rhombohedral Ti2GaC [#166]
functional: PBEsol
density of states within about 0.2 eV of the Fermi level: 0.345 states/eV per atom
mean Fermi velocity: 4.283 10⁵ m/s
shear modulus (Hill average): 100.4 GPa
Young's modulus (Hill average): 245.7 GPa
elastic constant C11: 321.7 GPa
elastic constant C12: 72.16 GPa